DFT results

## Mn2LiSe4 (space group Fd-3m)
SevenNet-0 (machine-learned potential) results
remark: without LO-TO splitting
highest Γ-point phonon frequency: 275 cm^-1

## ScTaS2 (space group P-6m2)
PET-OMAD-S (machine-learned potential) results
remark: without LO-TO splitting
highest Γ-point phonon frequency: 409 cm^-1